{"compound": "RuRh", "space_group": "P-6m2, no. 187", "method": "r2SCAN", "θ_D^el [K]": 481.7}
{"compound": "VZn2Al", "space_group": "P4/mmm", "method": "HSE06", "θ_D^el [K]": 510.6}
{"compound": "TiHfSb", "space_group": "I4mm, no. 107", "method": "PBEsol", "θ_D^el [K]": 317.4}
{"compound": "Be2CuGaTe4", "space_group": "I-42m, no. 121", "method": "LDA", "θ_D^el [K]": 281.9}